| crystal | case | theory | remark | result |
|---|---|---|---|---|
| a-In–Ga–Zn–O with cation ratio In:Ga:Zn = 5:1:6 | interstitial H (charge 0; as H on metal; nearest metals Zn at 1.7 Å, Zn at 1.8 Å, Ga at 2.9 Å, In at 3.0 Å and Zn at 3.1 Å) | DFT-HSE06 | not checked against measurements; a learned potential made the glass; the structure isn't a minimum in HSE06 | −U/2 with U = E(q+1) + E(q−1) − 2E(q), positive if this form is never stable, counting only the hydride at -1 2.73 eV |
| a-In–Ga–Zn–O with cation ratio In:Ga:Zn = 1:1:2 | interstitial H (charge 0; as H on metal; nearest metals Zn at 1.7 Å, Zn at 2.3 Å, In at 2.7 Å, Ga at 2.7 Å and Zn at 3.0 Å) | DFT-HSE06 | not checked against measurements; a learned potential made the glass | −U/2 with U = E(q+1) + E(q−1) − 2E(q), positive if this form is never stable, counting only the hydride at -1 1.79 eV |
| low-density non-crystalline InGaZnO4 (mass density 4.75 g/cm³) | O vacancy holding one H (charge 0; as H on metal; the missing O was bonded to 2 In and 1 Zn; nearest metals In at 2.1 Å, Zn at 2.5 Å, In at 2.5 Å, Zn at 2.6 Å and Zn at 3.7 Å) | DFT-HSE06 | not checked against measurements; a learned potential made the glass | ΔE vs. the mean of the q+1 and q−1 charge states (state q never stable if ΔE > 0) 0.31 eV |
| amorphous In-Ga-Zn oxide (In:Ga:Zn = 3:2:1) | O vacancy (charge +1; the missing O was bonded to 2 In and 2 Ga; nearest metals In at 2.1 Å, Ga at 2.3 Å, In at 2.3 Å, Ga at 2.4 Å and In at 3.0 Å) | DFT-HSE06 | not checked against measurements; a learned potential made the glass; it may ionize in a larger cell | ΔE vs. the mean of the q+1 and q−1 charge states (state q never stable if ΔE > 0) 0.33 eV |
| amorphous In-Ga-Zn oxide (In:Ga:Zn = 1:1:4) | O vacancy holding one H (charge 0; as H on metal; the missing O was bonded to 1 In and 2 Zn; nearest metals Zn at 1.6 Å, In at 2.1 Å, In at 2.5 Å, Ga at 3.0 Å and Zn at 3.0 Å) | DFT-HSE06 | not checked against measurements; a learned potential made the glass; a separate and much higher structure than the next lower charge's | ΔE vs. the mean of the q+1 and q−1 charge states (state q never stable if ΔE > 0) 2.13 eV |
| a-In–Ga–Zn–O with cation ratio In:Ga:Zn = 1:2:1 | O vacancy with one H 3.4 Å away (charge 0; as H on metal; the missing O was bonded to 1 In, 2 Ga and 1 Zn; the metals nearest to the vacant site are In at 1.8 Å, Zn at 2.0 Å, Ga at 2.5 Å, Ga at 3.2 Å and Ga at 3.3 Å) | DFT-HSE06 | not checked against measurements; a learned potential made the glass | ΔE vs. the mean of the q+1 and q−1 charge states (state q never stable if ΔE > 0) 1.59 eV |